DFT results

(10$\bar{1}$0)-oriented wurtzite HgTe surface, 16.0 Å thick film; r2SCAN; EA 4.6 eV [observed: HgTe (F-43m): electron affinity = 5.5 eV]
indium iodide InI (Cmcm, No. 63), 2D form, thickness 1 layer; rev-vdW-DF2; EA 2.8 eV
β-cristobalite SiO2 (I-42d), (110) surface, 7.1 Å film; PBE+D4; EA 4.0 eV [observed: SiO2 (amorphous): electron affinity = 0.9 eV (300 K, approximate)]
(001)-oriented bronze-phase TiO$_2$ surface, 18.8 Å thick film; r2SCAN; EA 4.3 eV [observed: TiO2 (phase not stated): electron affinity = 3.9 eV]
indium gallium aluminum phosphide InGaAlP$_3$ (Cm, No. 8), (010) facet, 4.0 Å thick film; HSE06@PBE; EA 3.3 eV
titanium vanadium oxide TiVO$_4$ (Cmmm, No. 65), (010) facet, 6.5 Å thick film; BLYP; EA 4.8 eV
copper gallium aluminum oxide Cu$_2$GaAlO$_4$ (P$\bar{3}$m1, No. 164), (10$\bar{1}$0) facet, 5.0 Å thick film; LDA; EA 4.3 eV
tin silicide SnSi$_2$ (C2/m, No. 12), (100) facet, d$_{slab}$ = 12.3 Å, hydrogen termination; SCAN; EA 3.8 eV
rutile-type ZrO2 (P42/mnm), (001) surface, 8.1 Å film; PBEsol; EA 2.2 eV [observed: ZrO2 (phase not stated): electron affinity = 2.5 eV]
Sb2SSeTe (No. 11), (010) slab, thickness t = 8.1 Å; HSEsol; EA 3.7 eV
(110)-oriented ordered Sc$_{0.5}$In$_{0.5}$N surface (P4/mmm, No. 123), 6.8 Å thick film; HSE06; EA 3.6 eV
WS3 (P4/ncc), sheet, 3 layers; SCAN; EA 4.9 eV